Calculated properties

We ran r²SCAN on wurtzite AlN alloyed with Mg and Zr at 8.33% and 8.33% of the cation sites, respectively ((0001) film, equibiaxial strain +1%, one SQS realization, cell contents Al40Mg4Zr4N48) (remark: the same calculation in r2SCAN+rVV10 missed its lab check) and found that its piezoelectric coupling coefficient k_t^2 is 13.5 %.
When the gas-phase dissociative ionization e⁻ + Ir(CO)(PMe3) → Ir(PMe3) + CO⁺ + 2 e⁻ is calculated with B2GP-PLYP-D3(BJ)//ωB97X-D3(BJ) (remark: not checked against measurements), the thermodynamic threshold (T = 0 K) is 16.44 eV.
We ran ωB97M-V//ωB97X-D3(BJ) on the vapor-phase elimination of atomic Br from ZrClBr2 to give ZrClBr (remark: not checked against measurements) and found that its bond dissociation energy at 0 K is 4.50 eV.
When a Zn atom (with a share of the trapped electrons; neighbours O at 1.92, 1.98 and 2.05 Å; nearest metal In at 2.58 Å; 2.47 Å from the defect) at interstitial H (charge -1; as a hydroxyl; nearest metals Zn at 2.4 Å, Zn at 2.5 Å, Ga at 2.5 Å, Ga at 2.8 Å and In at 3.2 Å) in amorphous multicomponent oxide with In, Ga and Zn cations in a mole ratio of 1:1:4 is calculated with r²SCAN (remark: a learned potential made the glass; it may ionize in a larger cell; metals trap two of the electrons, and in HSE06 such forms are almost never as stable as charge +1; includes a lasting rearrangement of the glass), the defect-induced increase in the s-electron population of the atom's sphere is 0.06.
We ran HSE06 on r2SCAN geometries on an In atom (bonded to 5 O; 2.20 Å from the defect) at an O vacancy (charge +2; the missing O was bonded to 2 In and 2 Zn; nearest metals In at 2.2 Å, Zn at 2.5 Å, Zn at 2.5 Å, In at 2.7 Å and In at 3.2 Å) in amorphous In-Zn oxide (In:Zn = 1:3) (remark: such values missed their lab check, which had only other elements; a learned potential made the glass) and found that its ¹¹⁵In NMR quadrupolar coupling parameter C_Q is 278 MHz.
When the reaction Si-O + HF → Si-F + H-O of one molecule with one Si-O bond in a-SiOCN containing 11 at.% H (Si40O40N18C10H14 cell) (averaged over 3 representative bonds) is calculated with r2SCAN on r2SCAN+rVV10 geometries (remark: the same calculation in r2SCAN+rVV10 missed its lab check on reaction energies; the glass is a bond-switching model; at some sites the attacked bond doesn't fully break), the reaction energy ΔE referenced to the isolated molecule and the bare glass, negative if favorable is 0.61 eV.
We ran HSE06 on r2SCAN geometries on an O atom (bonded to 3 In; 3.26 Å from the defect) at an O vacancy holding one H (charge +1; as H on metal; the missing O was bonded to 4 In; nearest metals In at 2.2 Å, In at 2.3 Å, In at 2.5 Å, In at 2.5 Å and Ga at 3.5 Å) in a-InGaZnO4 (low density, 5.53 g/cc) (remark: such values missed their lab check; a learned potential made the glass) and found that its oxygen-17 quadrupolar coupling C_Q is 5.52 MHz.
We ran optB88-vdW//r2SCAN+rVV10 on the reaction phenol → OPh* + H* (by O-H scission) on bare Mo(110) (1.12 nm² cell) (remark: not checked against measurements) and found that its ΔE_rxn (separated reactants → adsorbed products, surface annealed) is -3.63 eV.
We ran RPBE//r2SCAN+rVV10 on the etch step (*Si)2(*SiH)SiF + HF(g) → (*Si)2SiF2 + *SiH2 (HF breaking the Si-Si dimer bond; doped with P; P in place of a subsurface Si, two bonds from the site) on Si(100)-2×1 with the dangling bond of every dimer atom saturated by one H (in-plane cell area of 1.18 nm²) (remark: not checked against measurements; a state is metallic, and so sensitive to the k-mesh; for very heavy doping, and the dopant's effect is uncertain by about 0.1 eV) and found that its reaction energy ΔE_r (product relative to isolated reactants) is -0.81 eV.
When the reaction C2H2* → CHC* + H* on Ru/Si-terminated CsCl-type RuSi(110) is calculated with optB88-vdW//rev-vdW-DF2 (remark: the same calculation in rev-vdW-DF2 missed its lab check), the activation energy from the adsorbed reactant is 1.28 eV and the apparent activation energy relative to the gas-phase reactant is -0.50 eV.
When the initial intermediate in aqueous-phase Ti–O bond breaking by H2PO4⁻ in the Ti(OH)3–OTi(OH)3 cluster model of TiO2 (3 further explicit waters, etchant at 1 mol/L, a path on which the metal first binds the new group; at this point: with the bond whole and a new group other than water on the metal) is calculated with B3LYP-D4/C-PCM, the r(Ti–O_leaving) is 1.796 Å.
When an O atom (bonded to 2 Zr at 2.10 to 2.43 Å and 2 Hf at 2.13 to 2.33 Å; 4.0 Å into the orthorhombic Hf0.5Zr0.5O2 from the electrode's outer plane that the polarization points away from) in a stack of orthorhombic Hf0.5Zr0.5O2 between TiN(111) electrodes with 5.6 more O per nm² is calculated with PBEsol ΔSCF on r2SCAN geometries (remark: atoms' shifts narrowly missed their lab check; one small model of the interface; the oxide has a head-to-head domain wall; the shift's zero is unsure by a few tenths of an eV), the O 1s core-level shift relative to the mean binding energy in orthorhombic Hf0.5Zr0.5O2 3 to 5.5 Å from the metal is -0.20 eV, the initial-state part of the O 1s shift (relative to the mean line 3 to 5.5 Å from the metal in the orthorhombic Hf0.5Zr0.5O2) is -0.14 eV and the final-state (screening) part of the O 1s shift (relative to the mean line 3 to 5.5 Å from the metal in the orthorhombic Hf0.5Zr0.5O2) is -0.06 eV.
When an isolated neutral He–He atom pair (lowest-lying state found, measured from the free-atom dissociation limit) is calculated with scalar-relativistic ωB97M-V (remark: the same calculation in r2SCAN missed its lab check on noble gases' repulsion below 80 eV), the V(r = 0.05 Å) is 923.1 eV, the V(r = 0.07 Å) is 602.6 eV, the V(r = 0.1 Å) is 369.9 eV, the V(r = 0.125 Å) is 266.7 eV, the V(r = 0.15 Å) is 201.6 eV and the V(r = 0.2 Å) is 127.2 eV.
When the reaction F* + H2 → H* + HF on fluorine-terminated TiN(111) with fluorine on every site that the next nitrogen layer would occupy (in-plane cell area 0.93 nm², pressure of the gas 10 Pa) is calculated with transition-state theory on rev-vdW-DF2//r2SCAN+rVV10 (remark: r2SCAN+rVV10 missed its lab check on barriers), the common logarithm of the net per-site reaction rate in s⁻¹ at 150 °C, competition from other reactions ignored is -19.8, the common logarithm of the net per-site reaction rate in s⁻¹ at 250 °C, competition from other reactions ignored is -15.5, the common logarithm of the net per-site reaction rate in s⁻¹ at 350 °C, competition from other reactions ignored is -12.6 and the common logarithm of the net per-site reaction rate in s⁻¹ at 450 °C, competition from other reactions ignored is -10.6.
We ran PBEsol on a single copper adatom on Ru(0001) whose surface layer is a quarter Sb (remark: the added element's arrangement is assumed) and found that its adatom–surface-atom exchange energy is -0.732 eV.
We ran r2SCAN+rVV10 on Hf0.5Zr0.5O2 (polar orthorhombic, No. 29) doped with In and Ta on 12.5% and 12.5% of the cation sites respectively (unstressed, one Hf12Zr12In4Ta4O64 special quasi-random structure, single-domain, long axis labelled 1, positive 3 along the polarization relative to the fluorite parent phase) (remark: not checked against measurements) and found that its elastic stiffness C11 is 340 GPa, its elastic stiffness C22 is 386 GPa, its elastic stiffness C33 is 372 GPa, its elastic stiffness C23 is 127 GPa, its elastic stiffness C13 is 95 GPa and its elastic stiffness C12 is 135 GPa.
When [Sn(H2O)6]4+ (solvent: water) (six-coordinate octahedral, total spin 0) is calculated with B3LYP-D4/C-PCM with 12 explicit outer waters, the average tin–water bond length is 2.085 Å, the mean number of solute–H···OH₂ hydrogen bonds to the outer waters is 12 and the mean number of HOH···solute hydrogen bonds from the outer waters is 0.0.
When the (F_N–V_Ga) defect complex in GaN (charge 0, spin 1/2, about C1 symmetry, nucleus: Ga with 4 N at 1.92 to 1.96 Å, 1.92 Å from the atom with the most spin) is calculated with HSE06 (remark: the isotropic part lacks core polarization), the ⁶⁹Ga A-tensor eigenvalue of least magnitude is -97.8 MHz, the gallium-69 hyperfine parameter along the principal axis of second-strongest coupling is -100 MHz and the gallium-69 hyperfine parameter along the principal axis of strongest coupling is -101 MHz.
When the point defect H_C in 4H-SiC (4H structure, H off-center at the quasicubic C site, in the +1 charge state) is calculated with HSE06 (remark: from a small supercell, whose images affect the defect strongly; rough, as an atom is too loosely held to be harmonic), the H–Si stretching force constant for the nearest Si among the neighbors of H and of its initial site is 5.0 eV/Å², the H–Si stretching force constant for the 2nd nearest Si atom among the neighbors of H and of its initial site is -0.5 eV/Å², the spring constant for stretching between hydrogen and each of the 2 closest carbon atoms adjacent to it or to its initial position is 2.7 eV/Å² and the k_stretch(H–Si) for the 3rd–4th closest Si to H among those adjacent to it or to its initial site is 0.8 eV/Å².
We ran ωB97M-V//r2SCAN+rVV10 on the reaction Y* + 3 HCOOH(g) → Y vacancy holding 3 H + Y(HCOO)3(g) at a top Y atom (originally bonded to 5 O) on (111)-oriented bixbyite Y2O3 with a clean surface (cell area 1.94 nm²) (remark: r2SCAN+rVV10 missed its lab check on which materials etch) and found that its energy of the overall reaction per atom removed is -0.83 eV.
When gaseous CF3CH2⁺ (singlet, rearranged, cation of: 2,2,2-trifluoroethyl radical) is calculated with ωB97X-D3(BJ), the least positive Hirshfeld partial charge among the fluorine atoms is -0.03 e and the most positive Hirshfeld charge on a single F atom is 0.13 e.
We ran rev-vdW-DF2 on an ordered monolayer of the sulfonic acid C8H18O3S (R-SO3H → RSO3* + H*, R = octyl, H* on a surface anion) on TiO2(101) (anatase, clean surface) (Γ = 2.58 molecules nm⁻², 1/cell) (remark: this kind of calculation missed its lab check) and found that its film thickness from the topmost atom of the uncoated substrate to the topmost atom of the monolayer, ignoring hydrogen is 7.0 Å.
We ran r2SCAN-D4/SMD//B3LYP-D4 with no outer waters on the aqueous conversion of [Cu(C4H4O4)(H2O)5] (octahedral, doublet, ligand bound by 1 carboxyl O) to [Cu(C4H4O4)(H2O)3] (square pyramidal, doublet, ligand bound by 2 carboxyl O) (balanced by liquid water; ligand, in any protonation state: succinate) (remark: not checked against measurements) and found that its standard-state Gibbs free energy change (25 °C) is 5.6 kJ/mol.
We ran r2SCAN + T-matrix and Boltzmann transport on the point defect Sn_Zn in ZnO (direction-averaged, q = +2, n_def = 1e20 cm⁻³, carrier-phonon scattering not included) (remark: this method missed its lab check on dopants that give free carriers; the defect's scattering is probably a little low; the change in the bonds probably reaches beyond the atoms calculated) and found that its lattice thermal conductivity at 300 K with a boundary scattering length of 20 nm is 9.13 W m⁻¹ K⁻¹, its lattice thermal conductivity at 300 K with a boundary scattering length of 100 nm is 16.2 W m⁻¹ K⁻¹ and its lattice thermal conductivity at 300 K with a boundary scattering length of 1000 nm is 24.5 W m⁻¹ K⁻¹.